DFT results

mercury(II) selenide (HgSe) [I4, #79] by DFT-r2SCAN -> density 5.99 g/cm³, energy above competing phases 78 meV/atom, cohesive energy 1.68 eV/atom; vs experiment: HgSe (F-43m): cohesive energy 80 kcal/mol; HgSe (sphalerite, F-43m): density 8.25 g/cm³
Cl3Cu3Te4 [C222_1, #20] by DFT-HSE06 -> calculated band gap 1.59 eV
dicesium chromium tetrachloride (Cs2CrCl4) [Cmce, #64] by DFT-r2SCAN -> density 3.39 g/cm³, energy above competing phases -26 meV/atom, cohesive energy 3.40 eV/atom
Tl2GeTe5 [I4/mcm] by DFT-PBE -> volume 34.2 Å³ per atom